Ge substituting for Cr (GeCr) in L12 CrPt3 (space group Pm-3m) (1 in every 8 substituted) was studied in HSE (remark: doubtful: the cells may be in different spin or electronic states, so their differences needn't come from the stated change), where its density of electronic states g(E) within roughly 0.4 eV on either side of the Fermi level equals 0.766 states/eV per atom, its electron spin polarization in an energy window around E_F equals 32.41 % and its net spin magnetization integrated over the cell equals 23.63 μB. Within HSE06+D3(BJ), a 2D sheet of AgBrCl (space group P2_1/m) (2 layers thick) is found to have an E_vac − E_F of 6.91 eV.